First-principles data

Q: What does r2SCAN+D3(BJ)-ATM give for Zn$_{2}$ScGa$_{3}$O$_{8}$ in R-3m?
A: The E$_{form}$ is -2.3 eV per atom.

Task: estimate the r2SCAN result for Ba$_{2}$V$_{2}$Se$_{2}$OF$_{2}$ in I4/mmm (uniaxial strain ε = -1.5% along [100]) (remark: not the ground state).
Answer: net spin moment 0.7 Bohr magnetons per atom